First-principles data

single adatom of Bi at a step of type A (square microfacet) on Pt(111) by transition-state theory on PBEsol (remark: the same calculation in r2SCAN+rVV10 missed its lab check on barriers; the prefactor is assumed, and may be tenfold off) -> step-down rate per path via exchange with a step-edge atom at 25 °C 9.7 s⁻¹, step-down rate per path via exchange with a step-edge atom at 100 °C 1800 s⁻¹, step-down rate per path via exchange with a step-edge atom at 250 °C 650000 s⁻¹, step-down rate per path via exchange with a step-edge atom at 400 °C 1.7e+07 s⁻¹
single Ni adatom at a close-packed step of Cu(100) by transition-state theory on RPBE with r²SCAN+rVV10's prefactor (remark: the same calculation in r2SCAN+rVV10 missed its lab check on barriers; the prefactor is assumed, and may be tenfold off) -> step-down rate per path via exchange with a step-edge atom at 25 °C 45000 s⁻¹, step-down rate per path via exchange with a step-edge atom at 100 °C 1.8e+06 s⁻¹, step-down rate per path via exchange with a step-edge atom at 250 °C 1.2e+08 s⁻¹, step-down rate per path via exchange with a step-edge atom at 400 °C 1.2e+09 s⁻¹